First-principles data

- shorted MIM capacitor with a wurtzite Al0.67Sc0.33N(0001) dielectric and Mo(110) electrodes, 8 cation planes thick, ordered alloy with zigzag chains of the rarer cation, bcc Mo strained to fit the film, abrupt single-domain model, with W in place of the metal of the electrode's first plane at its top interface, polarized away from the top interface, at the interface that the polarization points toward: r2SCAN+rVV10 (remark: not checked against measurements) distance from the film's outermost cations to the electrode's first plane 2.59 Å, buckling of the electrode's first plane 0.43 Å, Bader charge of the nearer half of the electrode -3.25 e/nm², mean Bader charge of the film's outermost N -2.21 e, greatest height of the film's N beyond its outermost cations -0.32 Å
- polar Pca2_1 Hf0.5Zr0.5O2(001) slab between the Ti faces of two TiN(111) electrodes shorted together, 8 cation planes thick, ordered alloy, rock-salt TiN strained to fit the film, abrupt single-domain model, polarization counted from cubic fluorite, with La in place of all the outermost cations and 1/2 O removed for each outermost cation at its top interface, polarized toward the top interface, at the interface that the polarization points toward: r2SCAN+rVV10 (remark: not checked against measurements; the film reconstructed here) distance from the film's outermost cations to the electrode's first plane 2.97 Å, buckling of the electrode's first plane 0.14 Å, Bader charge of the nearer half of the electrode 1.02 e/nm², mean Bader charge of the film's outermost O -1.45 e, greatest height of the film's O beyond its outermost cations 1.72 Å